formula & symmetry & case & functional & remark & quadrupole interaction constant eQV_zz/h for zirconium-91 [MHz] & Voronoi atomic spin population ρ [electrons] \\
\hline
monoclinic zirconium oxide & - & Sc-La pair ($\mathrm{Sc_{Zr}}$–$\mathrm{La_{Zr}}$), charge -1, spin 1/2, about C1 symmetry, nucleus: Zr with 7 O at 2.06 to 2.23 Å, 3.11 Å from the atom with the most spin & DD-PBE0 on HSE06 geometries & this charge is never the stable one & -19.5 & -0.005 \\
ordered Hf$_{0.5}$Zr$_{0.5}$O$_{2}$ & Pc & Y-Sc pair ($\mathrm{Y_{Hf}}$–$\mathrm{Sc_{Hf}}$), polar orthorhombic phase, Hf and Zr in alternate (001) planes, charge -1, spin 1/2, about C1 symmetry, nucleus: Zr with 7 O at 2.04 to 2.24 Å, 2.14 Å from the atom with the most spin & r²SCAN on HSE06 geometries & this charge is never the stable one & 17.1 & -0.009 \\